Computed values

decomposition of surface-bound MoCl2 to surface-bound MoCl and Cl on Mo(110) with 5.3 coadsorbed C atoms per nm², periodic surface cell of 1.12 square nanometres
functional: harmonic transition-state theory on r²SCAN+rVV10//rev-vdW-DF2
remark: the same calculation in rev-vdW-DF2 missed its lab check on clean surfaces' barriers; the surface itself rearranges; the layer has a lower arrangement that the search missed; the layer rearranges into a higher form than its reference, and a lower one may exist
log10 k_fwd (s⁻¹) at 200 °C: 12.0
log10 k_fwd (s⁻¹) at 300 °C: 12.0
log10 k_fwd (s⁻¹) at 400 °C: 12.1

the reaction CCN* → C2* + N* on Rh(111)
functional: harmonic transition-state theory on r²SCAN+rVV10//rev-vdW-DF2
remark: the same calculation in rev-vdW-DF2 missed its lab check on barriers; the slab's lower magnetic state isn't used
log10 k_fwd (s⁻¹) at 200 °C: -8.4
log10 k_fwd (s⁻¹) at 300 °C: -4.8
log10 k_fwd (s⁻¹) at 400 °C: -2.3
300 °C reverse rate constant per site at unit coverages, log10(k/s⁻¹): -4.6

reaction CH3CC* → CH2CC* + H* on Ru/Si-terminated CsCl-type RuSi(110)
functional: harmonic transition-state theory on optB88-vdW//rev-vdW-DF2
remark: the same calculation in rev-vdW-DF2 missed its lab check on barriers
log10 k_fwd (s⁻¹) at 200 °C: 0.0
log10 k_fwd (s⁻¹) at 300 °C: 2.1
log10 k_fwd (s⁻¹) at 400 °C: 3.6
300 °C reverse rate constant per site at unit coverages, log10(k/s⁻¹): 5.3

Ta(CH3CH(CH2)CH3)Cl4* → TaCl4* + CH3CH(CH2)CH3* on the Al-terminated Al3Ta(110) surface
functional: harmonic transition-state theory on optB88-vdW//rev-vdW-DF2
remark: the same calculation in rev-vdW-DF2 missed its lab check on barriers
log10 k_fwd (s⁻¹) at 200 °C: 8.1
log10 k_fwd (s⁻¹) at 300 °C: 8.9
log10 k_fwd (s⁻¹) at 400 °C: 9.5

H-transfer step from adsorbed CHCHCCHCH to the Ni(111) surface, CHCHCCHCH* → CHCHCCHC* + H*
functional: harmonic transition-state theory on rev-vdW-DF2
remark: this method missed its lab check on barriers
log10 k_fwd (s⁻¹) at 200 °C: 6.6
log10 k_fwd (s⁻¹) at 300 °C: 7.8
log10 k_fwd (s⁻¹) at 400 °C: 8.6
300 °C reverse rate constant per site at unit coverages, log10(k/s⁻¹): 8.0

the reaction Al(CH3CH(CH2)CH3)* + H* → Al* + CH3CH(CH3)CH3* on Al/Ni-terminated NiAl(110)
functional: harmonic transition-state theory on rev-vdW-DF2
remark: this method missed its lab check on barriers
log10 of the forward rate constant in s⁻¹ at 200 °C, per site at unit coverages: -5.0
log10 of the forward rate constant in s⁻¹ at 300 °C, per site at unit coverages: -1.9
log10 of the forward rate constant in s⁻¹ at 400 °C, per site at unit coverages: 0.4
300 °C reverse rate constant per site at unit coverages, log10(k/s⁻¹): 2.8

surface reaction CH3N_ads → CH3_ads + N_ads on Al3Sc(111), Al/Sc termination
functional: harmonic transition-state theory on RPBE//rev-vdW-DF2
log10 k_fwd (s⁻¹) at 200 °C: -5.0
log10 k_fwd (s⁻¹) at 300 °C: -1.6
log10 k_fwd (s⁻¹) at 400 °C: 0.8
300 °C reverse rate constant per site at unit coverages, log10(k/s⁻¹): -0.1

IrCl(CO)3 dissociation into IrCl(CO)2 and CO on the Si-terminated (011) surface of IrSi (lattice axes b < a < c)
functional: harmonic transition-state theory on optB88-vdW//rev-vdW-DF2
remark: the same calculation in rev-vdW-DF2 missed its lab check on barriers; it probably has a faster way to split
log10 k_fwd (s⁻¹) at 200 °C: 12.0
log10 k_fwd (s⁻¹) at 300 °C: 12.1
log10 k_fwd (s⁻¹) at 400 °C: 12.2
300 °C reverse rate constant per site at unit coverages, log10(k/s⁻¹): 8.0
reactive sticking coefficient at 300 °C (log10): 0.0